crystal, space group, functional, free-carrier plasma energy without interband screening [eV], minimum Drude plasma frequency over polarization directions [eV], energy of the lowest plasmon mode [eV], solar absorptance αs (opaque) [%], light transmittance τv of a 10 nm layer [%], hyperbolic window width [eV]
LaPdAlGe2, I-4m2, r2SCAN meta-GGA, 3.72, 2.99, 14.72, 45, 23, 0.00